Computed values

K4Zn2SnGe (space group Amm2) | r²SCAN shifted to the HSE06 gap | RI (long-wavelength limit): 3.05 | optical permittivity ε_opt: 9.30 | n at 589 nm: 4.45 | Δn(λ → ∞): 0.609 | optical birefringence at 589 nm: 1.515 | energy at which direct absorption first reaches 1 per micrometre: 1.05 eV
C13H15ClN2O6 (space group P21, No. 4) | r²SCAN+rVV10 shifted to the HSE06 gap | RI (long-wavelength limit): 1.74 | optical permittivity ε_opt: 3.02 | n at 589 nm: 1.80 | Δn(λ → ∞): 0.146 | optical birefringence at 589 nm: 0.179 | V-number: 11